{"compound": "CdZnAs4", "space_group": "F222", "method": "r2SCAN, on the structure from r2SCANh, of the electrons alone, at long wavelengths", "refractive index in r2SCAN": 3.624, "birefringence in r2SCAN": 0.261}